Computed values

PET-OMat-S (machine-learned potential) predicts that VCr2 (I4/mmm) has an E$_{form}$ of -0.08 eV atom⁻¹.
MS1 gives the (001) surface plane of Ag$_2$TeO$_3$ (P2$_1$/c, no. 14) (7.2 Å film) an electron affinity χ of 3.19 eV.
PET-OMAD-S (machine-learned potential) predicts that Hf$_3$CP (Cmcm, no. 63) has an isotropic shear modulus μ (Hill approximation) of 108.5 GPa, a VRH-averaged elastic modulus E of 268.6 GPa, a maximum zone-centre vibrational frequency of the computational cell of 649.0 cm-1, a Poisson's ratio (Voigt–Reuss–Hill average) of 0.237, a longitudinal acoustic velocity (polycrystalline average) of 5.053 km s⁻¹ and a polycrystalline transverse sound velocity of 2.966 km s⁻¹.
DFT-PBEsol gives Mn2Rh3Sb (P-3m1) an E$_{form}$ of -0.23 eV atom⁻¹.
PBEsol+DMFT gives Mo on the W site in ZrWCoSi$_2$ (I$\bar{4}$m2, no. 119) (1 in 5) a largest screened d-shell local moment in the paramagnetic phase of 0.563 μ_B and a maximum short-time (τ = 0) d-shell moment of 1.717 μ_B.
DFT-HSE06 predicts that HfZrMoIr (F$\bar{4}$3m, no. 216) (remark: doubtful: it includes the strain energy of another functional's geometry) has an E$_{form}$ of -0.64 eV atom⁻¹.
mBEEF predicts that the (100) surface plane of CaZn$_2$GaSi (I$\bar{4}$m2, no. 119) (4.0 Å film) has an E$_{vac}$ − E$_F$ of 4.32 eV.
DFT-PBEsol predicts that SrCa2Pd2 (P4/mbm) has an average DOS within approximately ±0.4 eV of the Fermi level of 0.437 states/eV per atom.